Simulation summary

Na2Li2TiO4 in C2/m by DFT-r2SCAN (remark: doubtful) => hole effective mass (harmonic mean over directions) 1.329 mₑ
BiSb2ScTe6 in R3m by SCAN+rVV10 => formation energy per atom -0.4 eV atom⁻¹
Pb2CuS3 in Immm by r2SCAN+SOC => formation energy per atom -0.4 eV atom⁻¹
YB2C2 in P4/mbm by MACE-MPA-0 (machine-learned potential) => cell volume per atom 10 Å³/atom
AlGa4InP2Sb4 in Cm by DFT-r2SCAN => calculated VBM–CBM gap 0.0 eV
Ba2MgF6 in I4/mmm by WC => cell volume per atom 15 Å³/atom
Ga2GeTe in I-42d, +1% biaxial strain in the (001) plane by DFT-r2SCAN => lowest optical-branch frequency at the BZ center (negative for an imaginary mode) 61.96 cm⁻¹
Zr2TiNbGe2 (zirconium titanium niobium germanide) in P-4m2 by rev-vdW-DF2 => cell volume per atom 18 Å³/atom